First-principles data

Within r2SCAN on HSE06 geometries, a complex of a Li interstitial defect and substitutional Au (Li_i–Au_Si) in diamond cubic Si (Fd-3m) (charge +1, spin 3/2, about C3v symmetry, nucleus: Si with 3 Si at 2.35 to 2.38 Å, 1 Au at 2.47 Å and 1 Li at 2.77 Å, 2.47 Å from the atom with the most spin, mean of 3 alike) (remark: the ground state is unsure) is found to have a N↑ − N↓ in the atom's Voronoi cell of 0.251 electrons.

Within PBEsol on HSE06 geometries, Y incorporated on the Hf sublattice (Y_Hf) in HfO2 (Pca21) (charge +1, spin 1, about C1 symmetry, nucleus: Y with 7 O at 2.14 to 2.41 Å, part of the defect, 4.63 Å from the atom with the most spin) (remark: a lower, rearranged state exists; the defect's images may have set the spin's place; the electron may be partly the host's own) is found to have a N↑ − N↓ in the atom's Voronoi cell of 0.003 electrons.